First-principles data

BaTiO3 (space group P4mm) (tetragonal perovskite structure, in tension along [111], other stresses relaxed) was studied in PBEsol (remark: in r2SCAN the structure is unstable, or nearly so, even before it's strained), where its true tensile stress (at 13.1% tensile strain) equals 13.5 GPa and its true tensile stress (at 13.8% tensile strain) equals 13.5 GPa.
Within r2SCAN, RuSi (space group Pm-3m, No. 221) (uniaxial strain ε_zz, z ⊥ (110), ε_xx = ε_yy = ε_xy = 0) (remark: past the first instability in r2SCAN) is found to have a true tensile stress (at 9% tensile strain) of 27.0 GPa, a true tensile stress (at 12% tensile strain) of 31.9 GPa, a true tensile stress (at 15% tensile strain) of 34.8 GPa, a true tensile stress (at 18% tensile strain) of 36.3 GPa, a true tensile stress (at 21% tensile strain) of 36.7 GPa and a true tensile stress (at 24% tensile strain) of 36.4 GPa.
Within r2SCAN+rVV10, WSe2 (space group P6_3/mmc, No. 194) (2H polytype, [10-10] uniaxial tension, all other stress components zero) is found to have a true tensile stress (at 30% tensile strain) of 23.9 GPa and a true tensile stress (at 32.5% tensile strain) of 22.9 GPa.
An ordered alloy with Te on 1 of 8 As sites in GaAs (space group F-43m) (neutral Ga8As7Te cell of symmetry F-43m, in tension along [111], other stresses relaxed) was studied in r2SCAN, where its true tensile stress (at 1% tensile strain) equals 0.49 GPa, its true tensile stress (at 2.5% tensile strain) equals 1.85 GPa, its true tensile stress (at 5% tensile strain) equals 4.14 GPa, its true tensile stress (at 7.5% tensile strain) equals 6.36 GPa, its true tensile stress (at 10% tensile strain) equals 8.19 GPa and its true tensile stress (at 12.5% tensile strain) equals 9.54 GPa.
Within RPBE, CdS (space group P6_3mc, No. 186) (wurtzite phase, under uniaxial tensile stress in the [2-1-10] direction) is found to have a true tensile stress (at 1% tensile strain) of 0.48 GPa, a true tensile stress (at 2.5% tensile strain) of 1.16 GPa, a true tensile stress (at 5% tensile strain) of 2.26 GPa, a true tensile stress (at 7.5% tensile strain) of 3.24 GPa, a true tensile stress (at 10% tensile strain) of 4.10 GPa and a true tensile stress (at 12.5% tensile strain) of 4.84 GPa.
TiB2 (space group P6/mmm, No. 191) (AlB2 prototype, [2-1-10] tensile loading, all other stresses zero) was studied in RPBE, where its true tensile stress (at 1% tensile strain) equals 5.90 GPa, its true tensile stress (at 2.5% tensile strain) equals 14.2 GPa, its true tensile stress (at 5% tensile strain) equals 26.6 GPa, its true tensile stress (at 7.5% tensile strain) equals 37.3 GPa, its true tensile stress (at 10% tensile strain) equals 46.3 GPa and its true tensile stress (at 12.5% tensile strain) equals 53.6 GPa.
Within PBEsol, an ordered alloy formed by replacing 1 out of every 16 Mo atoms with Te in Mo (space group Im-3m, No. 229) (charge-neutral Mo15Te cell with Pm-3m symmetry, uniaxial tensile loading along [100], all other stress components relaxed to zero) is found to have a true tensile stress (at 13.8% tensile strain) of 22.2 GPa and a true tensile stress (at 15% tensile strain) of 21.3 GPa.
An ordered alloy formed by replacing 1 out of every 16 W atoms with P in W (space group Im-3m, No. 229) (charge-neutral W15P cell with Pm-3m symmetry, uniaxial tensile loading along [100], all other stress components relaxed to zero) was studied in RPBE, where its true tensile stress (at 1% tensile strain) equals 3.12 GPa, its true tensile stress (at 2.5% tensile strain) equals 7.39 GPa, its true tensile stress (at 5% tensile strain) equals 13.2 GPa, its true tensile stress (at 7.5% tensile strain) equals 17.5 GPa, its true tensile stress (at 10% tensile strain) equals 20.5 GPa and its true tensile stress (at 12.5% tensile strain) equals 21.9 GPa.
SiO2 (space group P4_2/mnm, No. 136) (rutile-type structure, uniaxial tension along [001], other stresses relaxed) was studied in RPBE, where its true tensile stress (at 15% tensile strain) equals 48.8 GPa.
AlAs (space group F-43m, No. 216) ([100] tensile test at a constant confining pressure of 4 GPa, other stresses relaxed, stress and strain measured from the hydrostatically compressed state) was studied in PBEsol, where its true tensile stress (at 1% tensile strain) equals 0.74 GPa, its true tensile stress (at 2.5% tensile strain) equals 1.92 GPa, its true tensile stress (at 5% tensile strain) equals 4.04 GPa, its true tensile stress (at 7.5% tensile strain) equals 6.38 GPa, its true tensile stress (at 10% tensile strain) equals 8.88 GPa and its true tensile stress (at 12.5% tensile strain) equals 11.5 GPa.
Within PBEsol, Mo5Si3 (space group I4/mcm, No. 140) (W5Si3 prototype, [001] tensile loading, all other stresses zero) (remark: past the first instability in r2SCAN) is found to have a true tensile stress (at 40% tensile strain) of 31.5 GPa, a true tensile stress (at 42.5% tensile strain) of 31.1 GPa and a true tensile stress (at 45% tensile strain) of 30.4 GPa.
CdTe (space group F-43m, No. 216) (uniaxial strain ε_zz, z ⊥ (110), ε_xx = ε_yy = ε_xy = 0) was studied in r2SCAN (remark: past the first instability in r2SCAN), where its true tensile stress (at 18% tensile strain) equals 6.74 GPa, its true tensile stress (at 21% tensile strain) equals 6.88 GPa, its true tensile stress (at 24% tensile strain) equals 6.79 GPa and its true tensile stress (at 27% tensile strain) equals 6.54 GPa.